{"formula": "La₄NiPdN₄", "sg": "Cmmm", "case": "+3.6% biaxial strain in the (001) plane", "xc": "DFT (r2SCAN)", "remark": "doubtful: the average over energy may be far from the value at the Fermi level itself, and can even change the other way", "density of states within about 0.2 eV of the Fermi level [states/eV per atom]": 0.176}